crystal  space group  system  theory  remark  ionization potential [eV]
rubidium lithium aluminum hydride Rb$_2$LiAlH$_6$  Fm$\bar{3}$m, no. 225  (110) surface, thickness t = 11.3 Å  HSE06  -  4.91
strontium bismuth oxide Sr$_4$Bi$_2$O  I4mm, no. 107  (100) surface, thickness t = 5.0 Å  PBEsol  -  2.47
cadmium mercury sulfide CdHg$_2$S$_3$  I$\bar{4}$m2, no. 119  (100) surface, thickness t = 6.2 Å  PBEsol  -  5.59
Cd2OS  Cm  (010) surface, 7.7 Å film  HISS  -  6.88
CsTlCu2Cl4  I222  (010) surface, 7.9 Å film  PBEsol  -  5.68
Ga2Al2NP3  Cm  (010) surface, 7.3 Å film  PBEsol  -  5.59
MnO$_6$PbTe  P312, no. 149  (11$\bar{2}$0) surface, thickness t = 10.2 Å  r2SCAN+rVV10  not the ground state  6.59
Cs2CdAsH  P21/m  (010) surface, 6.7 Å film  LDA  -  2.47
SnGe2  Imma  (001) surface, 12.0 Å film, hydrogen-capped  r2SCAN  -  4.35
layered perovskite F$_4$K$_2$Ni  -  (001) surface, thickness t = 19.4 Å  HSE06  not the ground state  5.95
rubidium sodium iridium bromide Rb$_2$NaIrBr$_6$  P$\bar{3}$m1, no. 164  (10$\bar{1}$0) surface, thickness t = 6.4 Å  HSE06  -  5.82
yttrium silver selenide YAgSe$_2$  P$\bar{4}$2$_1$m, no. 113  (100) surface, thickness t = 9.9 Å  HSE06  -  6.57